Q: What does r2SCAN+rVV10 give for initially clean m-HfO2(001) with 11.4 HF/nm² adsorbed (rearranged structure) (cell area 1.05 nm²) (remark: a rebuilt layer, which a real surface needn't reach; from a provisional projection)?
A: The average ICOHP of the F-Hf bonds for added F coordinated to 2 Hf is -4.09 eV and the mean fluorine–hafnium bond order (ICOBI) for added fluorine bound to 2 Hf is 0.40.